amorphous InGaZnO4 of low density (5.24 g/cm³), O atom (bonded to 1 In and 3 Zn; 3.96 Å from the defect) at interstitial H (charge -1; as H on metal; nearest metals In at 1.8 Å, In at 1.9 Å, Zn at 2.6 Å, Ga at 2.8 Å and In at 3.4 Å)
functional: r2SCAN
remark: such values missed their lab check; a learned potential made the glass; usually not the lowest form at this charge; includes a lasting rearrangement of the glass
quadrupole coupling C_Q of ¹⁷O: 1.95 MHz
field-gradient asymmetry η: 0.59